1. sinoite (N2OSi2), phosphorus on the silicon site, in the growth that favours it most: r2SCAN with HSE06 band edges formation energy with Fermi level at valence band top (charge +1) -2.04 eV, formation energy with Fermi level at valence band top (charge 0) 3.29 eV, formation energy with Fermi level at valence band top (charge -1) 7.37 eV
2. Ge, substitutional tungsten dopant: r2SCAN with HSE06 band edges (remark: further charges may be stable) unpaired electrons (charge 0) 2
3. BaIn2As2 [P2/m], neutral Ba vacancy, site 1g at 0.5 0 0.5, Ba-rich: r2SCAN+rVV10 formation energy 3.95 eV
4. As3Be2Ge2P [C2], oxygen on the phosphorus site: r2SCAN with HSE06 band edges unpaired electrons (charge +1) 0.00, unpaired electrons (charge 0) 1, unpaired electrons (charge -1) 0.00, unpaired electrons (charge -2) 1
5. B2BaSe6 [Cmce], vacant barium site: r2SCAN with HSE06 band edges (remark: further charges may be stable) unpaired electrons (charge 0) 2, unpaired electrons (charge -2) 0.00
6. CaPtP [Pmc21], (010) surface, ending in P over Ca: r2SCAN outer atoms move out from slab middle (P) 0.01 Å
7. Ag2HgSSnTe3 [Cm], fluorine on the sulfur site: r2SCAN+rVV10 with HSE06 band edges (remark: further charges may be stable) transition level above valence band (+1/-1) 0.54 eV, transition level below conduction band (+1/-1) 0.01 eV
8. AgBiK2(100) slab [Cmcm], outermost layer K, subsurface AgBi: r2SCAN+rVV10 empty surface states below conduction bottom 0.19 eV, tensile surface stress averaged over directions 0.4 N/m